When La2Ni3MnSi4 (space group P-4m2, tetragonal) is calculated with PET-OMat-S (machine-learned potential), the heat of formation is -0.72 eV atom⁻¹.